Calculated properties

Q: What does HSEsol give for Pt₃Ir₂PdNi₆ (Pmm2)?
A: The density of states within about 0.4 eV of the Fermi level is 0.480 states/eV per atom, the spin polarisation near the Fermi level is -29.73 % and the largest spin moment on one atom is 1.130 μB.

Q: What does GGA-PBEsol give for Co₂Al₅ (P6₃/mmc) (biaxially strained by +1.6% in the (112̄0) plane)?
A: The density of states within about 0.4 eV of the Fermi level is 0.290 states/eV per atom, the energy relative to the unstrained cell is 5.662 meV/atom and the mean in-plane stress, positive in tension is 4.106 GPa.

Task: estimate the SOGGA result for Ag₂GeS₃ (Imm2).
Answer: density of states within about 0.4 eV of the Fermi level 0.132 states/eV per atom

Task: estimate the HISS result for ordered Sr₀.₅Ca₀.₅Sn₀.₇₅Ge₀.₂₅N (Pm).
Answer: density of states within about 0.4 eV of the Fermi level 0.137 states/eV per atom

Q: What does r²SCAN give for In₂Ga₅PSb₆ (R3m) (keeping the In₂Ga₅PAs₆ lattice)?
A: The density of states within about 0.4 eV of the Fermi level is 0.066 states/eV per atom.

Q: What does HSE give for Co₂PdSe₄ (P1̄) (atomic ordering with P1̄ symmetry)?
A: The density of states within about 0.4 eV of the Fermi level is 0.327 states/eV per atom.

Q: What does BEEF-vdW give for LaOsAl₄ (Pmma) (biaxially strained by +2.4% in the (010) plane, cell otherwise fixed)?
A: The density of states within about 0.4 eV of the Fermi level is 0.437 states/eV per atom and the mean in-plane stress, positive in tension is 4.198 GPa.

Task: estimate the r²SCAN result for Zn₄CoIr₇ (C2).
Answer: density of states within about 0.4 eV of the Fermi level 0.784 states/eV per atom, spin polarisation near the Fermi level 6.00 % and largest spin moment on one atom 1.916 μB

Q: What does r²SCAN give for Cr₃Pd₇ (C2/m) (spin polarization neglected)?
A: The density of states within about 0.4 eV of the Fermi level is 1.303 states/eV per atom and the energy relative to the ferromagnetic start is 1143 meV per Cr atom.

Q: What does LDA give for ordered Hf₀.₅Ti₀.₅Nb₀.₅Ta₀.₅C₂ (P1̄) (biaxially strained by -2.4% in the (100) plane)?
A: The density of states within about 0.4 eV of the Fermi level is 0.289 states/eV per atom.

Q: What does r²SCAN give for Hf2SnV2S10 (P-3m1) (on the lattice of Hf2SnV2Se10)?
A: The density of states within about 0.4 eV of the Fermi level is 0.359 states/eV per atom, the spin polarisation near the Fermi level is 86.63 % and the largest spin moment on one atom is 1.465 μB.

Q: What does GAM give for YSc7N8 (R-3m)?
A: The density of states within about 0.4 eV of the Fermi level is 0.043 states/eV per atom.